Q: What does rev-vdW-DF2 give for RuO4 adsorbed on O-precovered Ru(10-15) with 8.9 O atoms per nm² (lateral cell area: 1.35 nm²) (remark: the layer rearranges into a higher form than its reference, and a lower one may exist; the search may have missed a lower arrangement of the layer)?
A: The total net Bader charge summed over the adsorbate atoms is -1.93 e, the work function change upon adsorption, ΔΦ is 0.00 eV and the top harmonic vibrational frequency of the adsorbed species is 639 1/cm.

Task: estimate the rev-vdW-DF2 result for CH2OH adsorbed on Mo(110) precovered with 2.3 (Cp) per nm² (1.75 nm² cell).
Answer: total net Bader charge summed over the adsorbate atoms -0.58 e, work function change upon adsorption, ΔΦ -0.02 eV and top harmonic vibrational frequency of the adsorbed species 3552 1/cm